First-principles data

NdVSbO [P4/nmm]
functional: HSE
remark: 4f levels left out
computed band gap: 0.18 eV

Pt2HgCd [P4/mmm]
functional: r²SCAN
computed band gap: 0.00 eV

BaPd3Si5 [C2]
functional: r²SCAN
computed band gap: 0.00 eV

LiMnRhO4 [P3121]
functional: r2SCAN+U
computed band gap: 0.96 eV